First-principles data

At the HLE17 level, trigonal SnBi4Se7 (P-3m1) shows a hole mass (harmonic mean over directions) of 0.366 m_e.
According to PBEsol, rhombohedral Rh2Cu3 (R-3m) has a lowest optical phonon at the zone centre (negative if imaginary) of 90.16 cm⁻¹.